First-principles data

When the (1 1 0) surface of cubic ZnRh<sub>2</sub>Ge (Fm-3m, No. 225) (d<sub>slab</sub> = 8.4 Å) is calculated with HSE06, the calculated band gap is 0.00 eV.
When the (1 0 1) surface of tetragonal Zn<sub>4</sub>Zr<sub>5</sub>Mg (P4/mmm, No. 123) (d<sub>slab</sub> = 13.0 Å) is calculated with r²SCAN, the vacuum work function is 3.90 eV.
When rhombohedral Cs4ZnAs2 (#166) is calculated with PBEsol, the formation energy from the elements is -0.44 eV atom⁻¹.
We ran PBEsol on cubic SnTi<sub>4</sub>Te<sub>8</sub> (F-43m, No. 216) and found that its lowest zone-centre optic mode frequency (negative when imaginary) is 60.40 cm⁻¹.
We ran PBEsol on tellurium-site antimony (SbTe) in tetragonal SnCdAg<sub>2</sub>Te<sub>4</sub> (I-42m, No. 121) (1 of 16 replaced) and found that its substitutional energy is 0.79 eV.
We ran vdW-DF-cx on the (0 0 1) surface of tetragonal In<sub>2</sub>Ca<sub>4</sub>O (I4<sub>1</sub>/amd, No. 141) (d<sub>slab</sub> = 6.8 Å) and found that its calculated band gap is 0.00 eV.
We ran PBEsol on a (010) film of MgCdS2 (about 13 Å thick) and found that its cell parameter a is 3.752 angstrom, its b-axis lattice constant is 7.510 angstrom, its avg. NN distance r<sub>NN</sub> is 2.595 angstrom and its z<sub>max</sub> − z<sub>min</sub> of the atomic positions is 10.75 angstrom.
We ran PBEsol+DMFT on a neutral S-on-Te antisite in MoVS3Te (P-6m2) (36-atom cell) and found that its maximum long-time d-shell magnetic moment in the paramagnetic phase is 0.550 Bohr magnetons and its largest equal-time local magnetic moment of any d shell is 1.838 Bohr magnetons.
We ran PBEsol on a neutral zinc vacancy (VZn) in cubic Zn<sub>4</sub>MoZr (F-43m, No. 216) (24-atom cell, μ<sub>i</sub> = μ<sub>i</sub>(pure element)) and found that its E<sub>form</sub> is 2.00 eV.
When platinum-site iron (FePt) (site 2 of 2) in triclinic Pt<sub>4</sub>SnS<sub>10</sub> (P-1, No. 2) (1 of 8 replaced) is calculated with N12 (remark: doubtful), the calculated maximum bandgap in the neighbourhood of the Fermi energy is 0.602 eV.
When bismuth-site arsenic (AsBi) (9-fold site) in orthorhombic Bi<sub>3</sub>Ca<sub>5</sub>O (Fmmm, No. 69) (1 of 12 replaced) is calculated with PET-MAD-S 1.6 (machine-learned potential), the substitutional energy is -0.67 eV.
We ran HSE06 on tetragonal Zn<sub>2</sub>Hg<sub>2</sub>CdTe<sub>5</sub> (I-4m2, No. 119) and found that its V/N is 32.7 Å3/atom.